## Y2RhSi2 (C2/m), (010) surface, 8.3 Å film
PET-MAD-S 1.6 (machine-learned potential) results
surface energy: 1.78 J/m2

## monoclinic ZnCaBa (No. 12), (110) surface, 8.5 Å thick film
WC results
remark: doubtful
work function: 1.11 eV

## cubic hafnium pyrovanadate (No. 205)
HSE06 hybrid DFT results
remark: doubtful: it includes the strain energy of another functional's geometry
energy of formation: -2.83 eV/atom

## CaNiGe (P4/nmm), (100) surface, 8.3 Å film
SCAN+rVV10 results
work function: 3.37 eV